C_O in MgO (net magnetization 1 μB (q = +5), 0 μB (q = +4)) was studied in r²SCAN (remark: it has rearranged away from the named sites; one charge is never the lowest (negative U); an unsure charge correction; one charge would lose its carrier to a band; such energies were too low in their lab check), where its vertical PL energy, conduction band electron captured by the defect at q = +5 equals 4.83 eV and its vertical hole photoionization energy of the defect in charge state +5 equals 0.87 eV.
Sb_B in c-BAs (net magnetization 0 μB (q = +2), 1 μB (q = +1)) was studied in HSE (remark: such energies were too low in their lab check), where its vertical PL energy, conduction band electron captured by the defect at q = +2 equals 0.73 eV, its vertical defect-to-conduction-band transition energy, initial charge +1 equals 0.89 eV, its vertical optical emission energy, defect to valence band, charge +1 before capture equals 0.93 eV and its vertical hole photoionization energy of the defect in charge state +2 equals 1.10 eV.
Ru_Ti in rutile TiO2 (P42/mnm) (net magnetization 2 μB (q = 0), 1 μB (q = -1)) was studied in r²SCAN (remark: depends on the cell's size; the host also self-traps holes; such energies were too low in their lab check), where its vertical optical emission energy, defect to valence band, charge -1 before capture equals 0.98 eV and its vertical hole photoionization energy of the defect in charge state 0 equals 2.10 eV.
Within r²SCAN, the Te_Si-C_i associate in Si (net magnetization 1 μB (q = +1), 0 μB (q = 0)) (remark: such energies were too low in their lab check) is found to have a vertical PL energy, conduction band electron captured by the defect at q = +1 of 0.34 eV, a vertical defect-to-conduction-band transition energy, initial charge 0 of 0.50 eV, a vertical optical emission energy, defect to valence band, charge 0 before capture of 0.27 eV and a vertical hole photoionization energy of the defect in charge state +1 of 0.43 eV.